DFT results

amorphous SiO₂ surface with an OH density of 4.1 nm⁻², reaction O-H* + HfCp2Cl2 → O-Hf(C5H5)2Cl* + HCl (HfCp2Cl2 = dichlorobis(cyclopentadienyl)hafnium) at a full inhibitor layer of (dimethylamino)trimethylsilane (bound by SiMe3(NMe2) + H* → SiC3H9* + C2H7N; 2.8 per nm²), less one molecule per cell,, 1.45 nm² cell, gas at 10 Pa by transition-state theory on optB88-vdW//r2SCAN+rVV10 (remark: not checked against measurements; one patch of a glass that a learned potential made; the slab has a lower form; with estimated vibrations) => log10 of the site-normalised net rate (s⁻¹) at 150 °C, parallel reactions not considered -7.1, log10 of the site-normalised net rate (s⁻¹) at 250 °C, parallel reactions not considered -5.9, log10 of the site-normalised net rate (s⁻¹) at 350 °C, parallel reactions not considered -5.2